Calculated properties

Formula; Space group; Case; Theory; Remark; Result
OsAl intermetallic; Pm-3m, No. 221; Ni-on-Al substitution; RPBE on r2SCAN geometries; not checked against measurements; solution energy (against bulk Ni and bulk Al) 1.38 eV
Nb; Im-3m, No. 229; In solute substituting for Nb at the edge dislocation with Burgers vector 1/2⟨111⟩, Burgers vector 1/2⟨111⟩, line along ⟨112⟩, glide plane (110), one defect per 8.0 Å of line; DFT (PBEsol); -; "distance from In to its nearest atom (in the bulk) 2.92 Å; Löwdin charge of In (in the bulk) -0.77 e"
α-cristobalite SiO2(101) with a single-silanol density of 4.9 nm⁻²; -; band of the Si-O stretch of OH bonded to Al and Si (one mode per cell) at the reacting site after the step Al-O-H* + HfCl4 → Al-O-HfCl3* + HCl (earlier: AlMe3 monomer binds at O-H and loses Me as CH4, then H2O replaces the grafted group's Me with OH, releasing CH4 (twice)), 1.6 nm² cell; DFT (PBEsol); "such values missed their lab check in r2SCAN+rVV10; the product may have lower forms"; harmonic wavenumber 834 cm-1
gaseous RhS; -; name: rhodium monosulfide; G0W0@ωB97X-D3(BJ)//ωB97X-D3(BJ); not checked against measurements; "binding energy of occupied level 1 (counted from the highest, with levels of like energy grouped) 8.1 eV; binding energy of occupied level 2 (counted from the highest, with levels of like energy grouped) 8.5 eV; binding energy of occupied level 3 (counted from the highest, with levels of like energy grouped) 8.7 eV; binding energy of occupied level 4 (counted from the highest, with levels of like energy grouped) 9.3 eV; binding energy of occupied level 5 (counted from the highest, with levels of like energy grouped) 9.8 eV; binding energy of occupied level 6 (counted from the highest, with levels of like energy grouped) 11.0 eV"